monoclinic HfGe2SiO8 in C2/m, no. 12, neutral antisite Hf on the Ge sublattice, 24-atom supercell by HSE06 => theoretical widest gap near the Fermi level 5.219 eV, theoretical gap between filled and empty levels 5.219 eV
monoclinic Pd3Zn2O8 in C2/m, no. 12, neutral antisite Zn on the Pd sublattice (site 1 of 2), 26-atom supercell by r2SCANh => theoretical widest gap near the Fermi level 1.330 eV, theoretical gap between filled and empty levels 0.000 eV, net spin moment of the cell 2 μB, largest spin moment on one atom 0.246 μB
Ta2SnO6 in C2/c, Ge substituting for Sn, 1 in 4 by r2SCAN+rVV10 => theoretical widest gap near the Fermi level 2.467 eV, theoretical gap between filled and empty levels 2.467 eV
tetragonal Y2MnSe4 in I41/amd, no. 141, substitutional I impurity at the Se site, substituted fraction x = 1/16 by HSE06 (remark: doubtful: the moment doesn't fit the electron count, so bands are partly filled on this k-mesh) => theoretical widest gap near the Fermi level 1.659 eV, theoretical gap between filled and empty levels 0.000 eV, net spin moment of the cell 19.5 μB, largest spin moment on one atom 4.514 μB
LaGaOSe2 in Pca21 by r2SCAN+D3(BJ) => theoretical widest gap near the Fermi level 1.977 eV, theoretical gap between filled and empty levels 1.977 eV
monoclinic ZnS in Cm, no. 8, substitutional Re impurity at the Zn site (site 3 of 5), substituted fraction x = 1/15 by HSE06 (remark: doubtful: a missing or small moment may come from starting with too little spin, or none) => theoretical widest gap near the Fermi level 1.121 eV, theoretical gap between filled and empty levels 0.000 eV, net spin moment of the cell 1 μB, largest spin moment on one atom 0.626 μB [experiment: undoped ZnS (β (cubic)): band gap = 3.6 eV (direct)]
monoclinic Zn2SiO5 in Cm, no. 8, substitutional Al impurity at the Zn site, substituted fraction x = 1/8 by SOGGA => theoretical widest gap near the Fermi level 1.068 eV, theoretical gap between filled and empty levels 1.068 eV
monoclinic Mg2Cd2STe3 in Pm, no. 6, substitutional As impurity at the S site, substituted fraction x = 1/4 by HSE06 (remark: doubtful: the k-mesh, or the interpolation on it, may be too coarse) => theoretical widest gap near the Fermi level 1.811 eV
Ba10Sr5O13Br2 in P1, far pair by r2SCAN+SOC => theoretical widest gap near the Fermi level 2.659 eV, theoretical gap between filled and empty levels 0.000 eV
tetragonal Cd6S5Se in P-4m2, no. 115 by LDA => theoretical widest gap near the Fermi level 0.772 eV, theoretical gap between filled and empty levels 0.772 eV
tetragonal Na2LiTaS4 in P-42m, no. 111, substitutional Zr impurity at the Ta site, substituted fraction x = 1/4 by DSH => theoretical widest gap near the Fermi level 3.939 eV, theoretical gap between filled and empty levels 1.969 eV, net spin moment of the cell 1 μB, largest spin moment on one atom 0.187 μB
AsP, neutral P vacancy in a sheet, 32-atom supercell by r2SCAN (remark: doubtful: a missing or small moment may come from starting with too little spin, or none) => theoretical widest gap near the Fermi level 0.960 eV, theoretical gap between filled and empty levels 0.000 eV